Computed values

r²SCAN gives the 17 O atoms (those within 4 Å of the defect) at an O vacancy holding two H (charge 0; as two H on metals; the missing O was bonded to 2 Ga and 1 Zn; nearest metals Ga at 1.7 Å, Zn at 2.6 Å, Ga at 2.6 Å, Ga at 3.1 Å and Ga at 3.1 Å) in amorphous indium gallium zinc oxide with an atomic ratio of In:Ga:Zn = 1:2:1 (remark: not checked against measurements; a learned potential made the glass; includes a lasting rearrangement of the glass) a mean O 1s binding energy shift in the initial-state approximation, relative to the same atoms without the defect of -0.05 eV. r²SCAN predicts that the 13 non-hydroxyl O atoms (those within 4 Å of the defect) at interstitial H (charge +1; as a hydroxyl; nearest metals Ga at 2.4 Å, Ga at 2.6 Å, In at 2.8 Å, In at 3.1 Å and Zn at 3.3 Å) in underdense amorphous InGaZnO₄ of density 5.24 g/cm³ (remark: not checked against measurements; a learned potential made the glass; includes a lasting rearrangement of the glass; without the cell's charged background, about 0.2 eV higher per unit of positive charge) has a mean O 1s binding energy shift in the initial-state approximation, relative to the same atoms without the defect of 0.17 eV. r²SCAN predicts that the 18 O atoms (those within 4 Å of the defect) at an O vacancy with one H 2.8 Å away (charge -1; as H on metal; the missing O was bonded to 4 In; the metals nearest to the vacant site are In at 1.8 Å, In at 2.1 Å, In at 2.1 Å, In at 2.6 Å and In at 3.7 Å) in amorphous In₂O₃ (remark: not checked against measurements; a learned potential made the glass; it may ionize in a larger cell; metals trap two of the electrons, and in HSE06 such forms are almost never as stable as charge +1; without the cell's charged background, about 0.2 eV higher per unit of positive charge) has a mean O 1s binding energy shift in the initial-state approximation, relative to the same atoms without the defect of 0.01 eV. r²SCAN gives the 11 O atoms (those within 4 Å of the defect) at interstitial H (charge -1; as H on metal; nearest metals Zn at 1.6 Å, Zn at 1.8 Å, Zn at 3.0 Å, Zn at 3.0 Å and Zn at 3.2 Å) in a-Ga-Zn-O (cation ratio Ga:Zn = 1:5) (remark: not checked against measurements; a learned potential made the glass; usually not the lowest form at this charge; without the cell's charged background, about 0.2 eV higher per unit of positive charge) a mean O 1s binding energy shift in the initial-state approximation, relative to the same atoms without the defect of -0.20 eV. r²SCAN predicts that the 12 O atoms (those within 4 Å of the defect) at interstitial H (charge -1; as H on metal; nearest metals Ga at 1.9 Å, Ga at 2.0 Å, In at 2.0 Å, Zn at 2.6 Å and In at 3.3 Å) in amorphous indium gallium zinc oxide with an atomic ratio of In:Ga:Zn = 2:3:1 (remark: not checked against measurements; a learned potential made the glass; usually not the lowest form at this charge; without the cell's charged background, about 0.2 eV higher per unit of positive charge) has a mean O 1s binding energy shift in the initial-state approximation, relative to the same atoms without the defect of -0.13 eV. r²SCAN predicts that the 13 O atoms (those within 4 Å of the defect) at an O vacancy holding one H (charge -1; as H on metal; the missing O was bonded to 2 Ga and 1 Zn; nearest metals Ga at 1.8 Å, Ga at 1.8 Å, Zn at 2.4 Å, Zn at 3.0 Å and Zn at 3.3 Å) in amorphous Ga-Zn oxide (Ga:Zn = 1:1) (remark: not checked against measurements; a learned potential made the glass; metals trap two of the electrons; without the cell's charged background, about 0.2 eV higher per unit of positive charge) has a mean O 1s binding energy shift in the initial-state approximation, relative to the same atoms without the defect of -0.15 eV. r²SCAN predicts that the 12 O atoms (those within 4 Å of the defect) at interstitial H (charge -1; as H on metal; nearest metals Ga at 1.5 Å, In at 2.3 Å, Ga at 3.2 Å, In at 3.3 Å and Ga at 3.3 Å) in a-In-Ga-O (cation ratio In:Ga = 1:1) (remark: not checked against measurements; a learned potential made the glass; usually not the lowest form at this charge; without the cell's charged background, about 0.2 eV higher per unit of positive charge) has a mean O 1s binding energy shift in the initial-state approximation, relative to the same atoms without the defect of -0.09 eV. r²SCAN predicts that the 14 non-hydroxyl O atoms (those within 4 Å of the defect) at interstitial H (charge +1; as a hydroxyl; nearest metals Ga at 2.4 Å, In at 2.6 Å, Ga at 2.7 Å, Ga at 3.1 Å and Ga at 3.2 Å) in amorphous In-Ga-Zn oxide (In:Ga:Zn = 3:2:1) (remark: not checked against measurements; a learned potential made the glass; includes a lasting rearrangement of the glass; without the cell's charged background, about 0.2 eV higher per unit of positive charge) has a mean O 1s binding energy shift in the initial-state approximation, relative to the same atoms without the defect of 0.09 eV.